Calculated properties

At the ωB97X-D3(BJ) level, the reactant complex of the gas-phase ligand exchange Cu(iPr-amd) + Al(N(CH3)2)3 → Cu(N(CH3)2) + Al(N(CH3)2)2(iPr-amd) (singlet; iPr-amd: N,N'-diisopropylacetamidinate) shows a ΔS with respect to the free reactants at 298 K and 1 bar of -190.3 J/(mol K), a r_Cu–Al (extra reactant–reactant bond) of 2.44 Å, a MBO of the extra Cu–Al bond between the two reactants of 0.29 and a Hirshfeld partial charge summed over the first reactant's atoms of 0.01 e.
At the ωB97X-D3(BJ) level, the In(CH3)3···Br pre-reaction complex for gas-phase abstraction leading to In(CH2)(CH3)2 + HBr (doublet state) shows a ΔS with respect to the free reactants at 298 K and 1 bar of -97.9 J/(mol K), a r_In–Br (extra reactant–reactant bond) of 2.51 Å, a MBO of the extra In–Br bond between the two reactants of 0.89, a Hirshfeld partial charge summed over the first reactant's atoms of 0.33 e and a summed atomic spin populations Σρ_spin of the reactant 1 fragment of 0.97.
At the ωB97X-D3(BJ) level, the GeH3I···AlHI2 product complex formed by gas-phase ligand exchange between GeH4 and AlI3 (S = 0) shows a ΔS with respect to the free reactants at 298 K and 1 bar of -122.5 J/(mol K) and a Hirshfeld partial charge summed over the first reactant's atoms of 0.07 e.
According to ωB97X-D3(BJ), the MoF5···SiCl3 pre-reaction complex for gas-phase abstraction leading to MoF4 + SiCl3F (in the S = 1 spin state) has a ΔS with respect to the free reactants at 298 K and 1 bar of -164.3 J/(mol K), a r_Mo–Cl (extra reactant–reactant bond) of 2.67 Å, a MBO of the extra Mo–Cl bond between the two reactants of 0.42, a Hirshfeld partial charge summed over the first reactant's atoms of -0.17 e and a summed atomic spin populations Σρ_spin of the reactant 1 fragment of 1.03.
According to ωB97X-D3(BJ), the reactant complex (RC) of the gas-phase abstraction reaction Nb(N(CH3)2)5 + CH3 → Nb(CH3NCH2)(N(CH3)2)4 + CH4 (doublet state) has a ΔS with respect to the free reactants at 298 K and 1 bar of -113.5 J/(mol K), a Hirshfeld partial charge summed over the first reactant's atoms of -0.03 e and a summed atomic spin populations Σρ_spin of the reactant 1 fragment of 0.04.
At the ωB97X-D3(BJ) level, the product complex in the MoBr3 + SiBrCl3 abstraction channel of the gas-phase MoBr4 + SiCl3 reaction (quartet PES) shows a ΔS with respect to the free reactants at 298 K and 1 bar of -164.9 J/(mol K), a r_Mo–Cl (extra reactant–reactant bond) of 2.71 Å, a MBO of the extra Mo–Cl bond between the two reactants of 0.29, a Hirshfeld partial charge summed over the first reactant's atoms of -0.28 e and a summed atomic spin populations Σρ_spin of the reactant 1 fragment of 2.93.
At the ωB97X-D3(BJ) level, an intermediate of the gas-phase ligand exchange PtF6 + SiH3N(CH3)2 → Pt(N(CH3)2)F5 + SiH3F (triplet, whose only reacting bonds are the old Pt-F and the new Si-F) shows a ΔS with respect to the free reactants at 298 K and 1 bar of -118.8 J/(mol K), a r_F–N (extra reactant–reactant bond) of 2.13 Å, a MBO of the extra F–N bond between the two reactants of 0.21, a r_F–Si (extra reactant–reactant bond) of 2.57 Å, a MBO of the extra F–Si bond between the two reactants of 0.14 and a Hirshfeld partial charge summed over the first reactant's atoms of -0.83 e.
According to ωB97X-D3(BJ), the reactant complex of the gas-phase abstraction Rh(EtCp)(chd) + OH → Rh(cyclo[C(CHCH3)CHCHCHCH])(chd) + H2O (doublet; chd: 1,3-cyclohexadiene) has a ΔS with respect to the free reactants at 298 K and 1 bar of -139.8 J/(mol K), a r_Rh–O (extra reactant–reactant bond) of 1.95 Å, a MBO of the extra Rh–O bond between the two reactants of 0.84, a Hirshfeld partial charge summed over the first reactant's atoms of 0.30 e and a summed atomic spin populations Σρ_spin of the reactant 1 fragment of 0.86.
According to ωB97X-D3(BJ), the pre-reaction complex of the gas-phase protolysis Ga(CH3)(OH)2 + H2O → Ga(OH)3 + CH4 (S = 0) has a ΔS with respect to the free reactants at 298 K and 1 bar of -136.5 J/(mol K) and a Hirshfeld partial charge summed over the first reactant's atoms of -0.17 e.
At the ωB97X-D3(BJ) level, the reactant complex of the gas-phase reaction Al(CH3CH(CH3)O)(CH3)2 + SiCl(OSiH3)3 → Al(CH3CH(CH3)O)(CH3)Cl + Si(CH3)(OSiH3)3 (singlet; second reactant: a molecular model of a chloride; surface modeled: silica) shows a ΔS with respect to the free reactants at 298 K and 1 bar of -238.9 J/(mol K), a r_Al–O (extra reactant–reactant bond) of 1.89 Å, a MBO of the extra Al–O bond between the two reactants of 0.55, a r_O–Si (extra reactant–reactant bond) of 1.92 Å, a MBO of the extra O–Si bond between the two reactants of 0.58 and a Hirshfeld partial charge summed over the first reactant's atoms of 0.05 e.
According to ωB97X-D3(BJ), the precursor complex for gas-phase oxidative addition, Rh(Me-amd)(CO) + HI → RhH(Me-amd)I(CO) (singlet; Me-amd: N,N'-dimethylacetamidinate) has a ΔS with respect to the free reactants at 298 K and 1 bar of -139.2 J/(mol K) and a Hirshfeld partial charge summed over the first reactant's atoms of -0.19 e.
At the ωB97X-D3(BJ) level, the reactant complex of the gas-phase reaction Ru(cyclo[CHCHCHCHN])(EtCp) + Si(OH)3(Si(OH)3) → Ru(cyclo[CHCHCHCHN])(Si(OH)3) + Si(OH)3(cyclo[C(CH2CH3)CHCHCHCH]) (singlet; second reactant: a molecular model of an oxygen vacancy, which is an Si-Si bond; surface modeled: silica) shows a ΔS with respect to the free reactants at 298 K and 1 bar of -196.2 J/(mol K) and a Hirshfeld partial charge summed over the first reactant's atoms of 0.15 e.